Simulation summary

- bare tetragonal SrTiO3(001), SrO-ended, ordered monolayer of the phosphonic acid C6H7O3P (R-PO(OH)2 → RPO3H* + H*, R = phenyl, H* on a surface anion), 4.95 × 10¹⁴ molecules/cm², 3 per cell: BEEF-vdW on rev-vdW-DF2 geometries (remark: this kind of calculation missed its lab check; such changes were mostly too negative) change in work function after coating, taken as the vacuum-level step with band bending neglected 1.68 eV
- amorphous phase of GeS2, reaction Ge-S + H2 → Ge-H + H-S of one molecule with one Ge-S bond, site selected as typical, Ge–S distance 2.22 Å, first shell of 4 S for the attacked Ge and 2 Ge for the leaving S, Ge–S–Ge = 106°: r2SCAN on r2SCAN+rVV10 geometries (remark: barely checked against measurements; a learned potential made the glass; probably about 0.2 eV too low, to judge by coupled cluster on molecules) reaction barrier measured from the free molecule and the empty glass 2.07 eV, energy barrier relative to the most stable pre-reaction complex at the bond 2.07 eV